First-principles data

K2Be(SO4)2 (C2) / HSE06 hybrid DFT / calculated smallest direct band-gap energy E$_g$,dir 7.40 eV / theoretical density 2.42 g/cm³ / formation energy with respect to competing phases 0 meV/atom